Simulation summary

When Zn₂BeCl₆ [#15] is calculated with r2SCAN+rVV10, the effective mass of electrons is 0.52 m_0.
We ran r2SCAN meta-GGA on Sm₃Ga₅O₁₂ garnet and found that its effective mass of electrons is 0.35 m_0.
When NASICON-type AgHf₂(PO₄)₃ is calculated with r2SCAN meta-GGA, the effective mass of electrons is 0.79 m_0.
When Li₃AgCl₄ [#31] is calculated with r2SCAN meta-GGA, the effective mass of electrons is 0.52 m_0.
We ran r2SCAN meta-GGA on Mg₃InGaO₆ [#160] and found that its effective mass of electrons is 0.33 m_0.
When C₆H₄B₂Cl₆N₂Se [#15] is calculated with r2SCAN+rVV10, the effective mass of electrons is 19.00 m_0.
We ran r2SCAN meta-GGA on CuTiO₃ [#2] and found that its effective mass of electrons is 3.50 m_0.
When Na₃Ag₃Sb₂ [#166] is calculated with r2SCAN+rVV10, the effective mass of electrons is 0.24 m_0.
When K3BrF6 [P21/c] is calculated with r2SCAN meta-GGA, the effective mass of electrons is 34.00 m_0.
When C₁₀H₁₅N₃O₈ [#1] is calculated with r2SCAN+rVV10, the effective mass of electrons is 12.00 m_0.
When Sr₈Bi₄OF₂ [#139] is calculated with r2SCAN+rVV10, the effective mass of electrons is 0.55 m_0.
We ran r2SCAN+rVV10 on Rb2ReOCl5 [I4mm] and found that its effective mass of electrons is 3.70 m_0.
We ran r2SCAN+U on MnHf₄(PO₄)₆ [#148] and found that its effective mass of electrons is 17.00 m_0.
We ran r2SCAN+rVV10 on Rb₂LiInP₂ [#72] and found that its effective mass of electrons is 0.23 m_0.
We ran r2SCAN meta-GGA on Pb₃ZrTi₂O₉ [#8] and found that its effective mass of electrons is 1.10 m_0.
We ran r2SCAN meta-GGA on beta-Ca₂SiO₄ [#14] and found that its effective mass of electrons is 0.54 m_0.